First-principles data

PBEsol on HSE06 geometries gives Li incorporated on the Ga sublattice in α-GaN (charge 0, spin 1, about Cs symmetry, nucleus: Ga with 4 N at 1.91 to 1.96 Å, 3.84 Å from the atom with the most spin, mean of 2 alike) (remark: the isotropic part lacks core polarization) an A_iso(⁶⁹Ga) of -10.8 MHz and an axial hyperfine coupling constant b of ⁶⁹Ga (with A∥ = a + 2b) of 1.25 MHz.